Compound & Symmetry & System & Functional & Result \\
\hline
In$_2$Ga$_4$Te$_3$S$_3$ & Cm, #8 & sheared by +6.75% between the [010] and [001] axes & MACE-MPA-0+D3(BJ) (machine-learned potential) & E$_{strain}$ 2.556 meV/atom; τ 0.462 GPa \\
TaNaI6 & C2/m & (010) in-plane biaxial strain of -1% & r2SCAN+D3(BJ) & E$_{strain}$ 0.868 meV/atom; average in-plane stress (tensile positive) -0.353 GPa \\
double perovskite Sr$_2$AlNbO$_6$ & - & (111) in-plane biaxial strain of +0.75% & PET-OMat-S (machine-learned potential) & E$_{strain}$ 1.476 meV/atom; average in-plane stress (tensile positive) 2.551 GPa \\
CsAs4N3O6 & P6/mmm & +3.6% shear strain between [1-100] and [11-20] & PET-OMat-S (machine-learned potential) & E$_{strain}$ 2.486 meV/atom; τ 1.153 GPa \\
SrAuAs & P$\bar{6}$m2, #187 & (0001) in-plane biaxial strain of -2.4% & PET-OMAD-S (machine-learned potential) & E$_{strain}$ 16.91 meV/atom; average in-plane stress (tensile positive) -4.817 GPa \\
Cr$_2$Se$_3$ & P$\bar{3}$1c, #163 & (0001) in-plane biaxial strain of +2% & PET-OMat-S (machine-learned potential) & E$_{strain}$ 5.802 meV/atom; average in-plane stress (tensile positive) 2.184 GPa \\
CuCo$_2$Sn$_2$ & Pmma, #51 & (100) in-plane biaxial strain of -0.8% & PET-OMat-S (machine-learned potential) & E$_{strain}$ 1.585 meV/atom; average in-plane stress (tensile positive) -2.050 GPa \\
Pt$_7$Ni$_4$ & P$\bar{1}$, #2 & +2% equibiaxial strain in (010), other strain components zero & MEAM (force field) & E$_{strain}$ 16.89 meV/atom; average in-plane stress (tensile positive) 9.352 GPa \\